DFT results

Crystal & Case & Theory & Remark & Result \\
\hline
hcp Ru(0001) / 7.1 O atoms per nm² / fcc Rh(111) junction & listed bottom to top, strain ≤ 0.3%, close-packed rows parallel & r²SCAN & an idealized interface & mean Bader charge of the interlayer's O atoms -0.84 e; shortest oxygen-ruthenium distance 1.91 angstrom; shortest oxygen-rhodium distance 1.90 angstrom \\
Ru(0001)/a-TiO/Ru(0001) sandwich with a roughly 4 Å melt-quenched TiO layer between hcp Ru electrodes & 3 small samples computed, value for the lowest in energy, bottom layer written first and top layer last, close-packed atomic rows parallel & r²SCAN & a learned potential made the glass & mean Bader charge of the interlayer's O atoms -1.26 e; mean Bader charge of the interlayer's Ti atoms 1.82 e \\
bcc W(110)/W(110) interface with 3.5 × 10¹⁴ O atoms/cm² between the two sides & stacking from bottom to top, close-packed rows parallel & r²SCAN & an idealized interface & mean Bader charge of the interlayer's O atoms -1.23 e; shortest oxygen-tungsten distance 2.05 angstrom \\
BCC Mo(110)/FCC Cu(111) contact with 7.8 × 10¹⁴ atoms/cm² of interfacial oxygen & stack given from the bottom upwards, 11:14 matched surface cells, coherency strain up to 1.7%, azimuthal misorientation 4° between successive crystals' close-packed rows & r²SCAN & an idealized interface & mean Bader charge of the interlayer's O atoms -1.14 e; shortest oxygen-copper distance 1.91 angstrom; shortest oxygen-molybdenum distance 2.00 angstrom \\
the CsCl-type NiAl(110) / about 10 Å of melt-quenched Ti2ON / CsCl-type NiAl(110) junction & the lowest in energy of 3 small samples, listed from the bottom up, close-packed rows parallel & r²SCAN & a learned potential made the glass & mean Bader charge of the interlayer's O atoms -1.35 e; mean Bader charge of the interlayer's Ti atoms 1.64 e; mean Bader charge of the interlayer's N atoms -1.78 e \\
7.9 O atoms/nm² at the interface between CsCl-type IrAl(110) and CsCl-type IrAl(110) & stacking from bottom to top, close-packed rows parallel & r²SCAN & an idealized interface; a lower structure may exist & mean Bader charge of the interlayer's O atoms -1.69 e; shortest oxygen-aluminum distance 1.76 angstrom; shortest oxygen-iridium distance 2.16 angstrom \\
27.6 O atoms/nm² at the interface between CsCl-type NiAl(110) and CsCl-type NiAl(110) & stacking from bottom to top, close-packed rows parallel & r²SCAN & an idealized interface; a lower structure may exist & mean Bader charge of the interlayer's O atoms -1.75 e; shortest oxygen-aluminum distance 1.72 angstrom; shortest oxygen-nickel distance 2.77 angstrom \\
C11b WSi2(110)/O/C11b WSi2(110) junction with 15.5 O atoms/nm² & stacking from bottom to top, close-packed rows parallel & r²SCAN & an idealized interface; a lower structure may exist & mean Bader charge of the interlayer's O atoms -1.65 e; shortest oxygen-silicon distance 1.62 angstrom; shortest oxygen-tungsten distance 1.97 angstrom \\
3.2 O atoms/nm² at the interface between CsCl-type RuAl(110) and CsCl-type RuAl(110) & stacking from bottom to top, close-packed rows parallel & r²SCAN & an idealized interface & mean Bader charge of the interlayer's O atoms -1.45 e; shortest oxygen-aluminum distance 1.81 angstrom; shortest oxygen-ruthenium distance 2.13 angstrom \\
6.7 O atoms/nm² at the interface between CsCl-type RuSi(110) and CsCl-type RuSi(110) & stacking from bottom to top, close-packed rows parallel & r²SCAN & an idealized interface; a lower structure may exist & mean Bader charge of the interlayer's O atoms -1.57 e; shortest oxygen-silicon distance 1.64 angstrom; shortest oxygen-ruthenium distance 2.16 angstrom \\
bcc Mo(001)/Mo(001) interface with 28.5 × 10¹⁴ O atoms/cm² between the two sides & stacking from bottom to top, close-packed rows parallel & r²SCAN & an idealized interface; a lower structure may exist & mean Bader charge of the interlayer's O atoms -1.15 e; shortest oxygen-molybdenum distance 1.97 angstrom \\
bcc Mo(110) / 7.2 O atoms per nm² / hcp Ru(0001) junction & stack given from the bottom upwards, 14:15 matched surface cells, coherency strain up to 1.4%, azimuthal misorientation 11° between successive crystals' close-packed rows & r²SCAN & an idealized interface & mean Bader charge of the interlayer's O atoms -1.23 e; shortest oxygen-molybdenum distance 2.00 angstrom; shortest oxygen-ruthenium distance 3.29 angstrom \\
bcc Mo(110) / 7.1 O atoms per nm² / bcc W(110) junction & listed bottom to top, strain ≤ 0.3%, close-packed rows parallel & r²SCAN & an idealized interface & mean Bader charge of the interlayer's O atoms -1.21 e; shortest oxygen-molybdenum distance 1.98 angstrom; shortest oxygen-tungsten distance 2.06 angstrom \\
fcc-Cu(001)/O/fcc-Cu(001) with an interfacial O areal density of 15.6 nm⁻² & stacking from bottom to top, close-packed rows parallel & r²SCAN & an idealized interface; a lower structure may exist & mean Bader charge of the interlayer's O atoms -1.11 e; shortest oxygen-copper distance 1.82 angstrom \\
fcc-Rh(111)/O/fcc-Rh(111) with an interfacial O areal density of 7.1 nm⁻² & lower layer first, close-packed directions parallel, aligned electrodes & r²SCAN & an idealized interface; a lower structure may exist & mean Bader charge of the interlayer's O atoms -0.78 e; shortest oxygen-rhodium distance 1.92 angstrom \\
(111)-oriented NiSi2–O–NiSi2 sandwich with Si-terminated CaF2-structure leads and 8 interlayer atoms per nm² & layers listed bottom-up, with close-packed rows aligned and the two leads in twin orientation & r²SCAN & an idealized interface & mean Bader charge of the interlayer's O atoms -1.70 e; shortest oxygen-silicon distance 1.64 angstrom; shortest oxygen-nickel distance 3.36 angstrom \\
14.3 O atoms/nm² at the interface between CsCl-type RhAl(110) and CsCl-type RhAl(110) & stacking from bottom to top, close-packed rows parallel & r²SCAN & an idealized interface & mean Bader charge of the interlayer's O atoms -1.65 e; shortest oxygen-aluminum distance 1.76 angstrom; shortest oxygen-rhodium distance 2.21 angstrom \\